r²SCAN run on Sc₃InGa₂N₆ (space group Pmmm, orthorhombic), in the Sc₃InAl₂N₆ lattice finished: calculated smallest direct gap = 1.152 eV
r²SCAN run on RuCoNiAl3 (space group P4mm), -2% biaxial strain in the (110) plane finished: strain normal to the (110) plane = 1.130 %
GGA-PBEsol run on AgCd2AlSe4 (space group I-4), at 2 GPa finished: lowest optical phonon at the zone centre (negative if imaginary) = 30.21 cm⁻¹
r²SCAN run on NaKBr2 (space group Fm-3m) finished: density = 3.230 g/cm³, mean distance to the nearest neighbour = 3.334 Å, lattice constant a = 7.699 Å, mean distance from the Na site to its 8 nearest neighbours = 3.334 Å
HSEsol run on Cu3In (space group Pm-3m), on the lattice of Ag3In (remark: without LO-TO splitting) finished: top optical phonon = 99 cm-1
r²SCAN+SOC run on VNbCSn (space group P-3m1, trigonal) finished: energy of formation = -0.45 eV/atom
PET-OMat-S (machine-learned potential) run on Bi₂VO₅ (space group Cmc2₁, orthorhombic) finished: volume = 15.4 Å³/atom
r²SCAN run on NiNbP2 (space group P63/mmc), on the lattice of NiMoP2 finished: phonon-limited resistivity at 300 K = 14.0 μΩ cm
GGA-PBEsol run on HgZn3S2Se2 (space group Pm), +3% uniaxial strain along [100] finished: lowest optical phonon at the zone centre (negative if imaginary) = 33.32 cm⁻¹
GGA-PBEsol run on Sr4In6O12Te (space group I-43m) finished: Poisson's ratio (Hill average) = 0.419, longitudinal speed of sound in a polycrystal = 4.251 km/s, transverse speed of sound in a polycrystal = 1.589 km/s, elastic Debye temperature = 188.5 K
HSE06 run on KRb₃Sr₄Bi₄ (space group I4mm, tetragonal), (001)-plane biaxial strain: +2.4% finished: lowest optical phonon at the zone centre (negative if imaginary) = 15.86 cm⁻¹
PBEsol+SOC run on CuTiGe (space group I4/mmm, tetragonal) finished: density of states within about 0.2 eV of the Fermi level = 0.375 states/eV per atom